Calculated properties

A surface Ir atom (bonded to 9 Ir, and to N of the adsorbate; 1.1 Å below the adsorbate-free surface's top heavy atom) beside intact adsorbed HNEt2 on Ir(111), with a quarter layer of O in fcc hollows (2×2) (coverage 0.98 per nm²) was studied in r2SCAN+rVV10, where its Ir-Ir bond length (min) equals 2.72 Å, its upper end of the Ir–Ir bond-length range equals 2.80 Å and its Ir(surface)-N(adsorbate) bond distance equals 2.23 Å.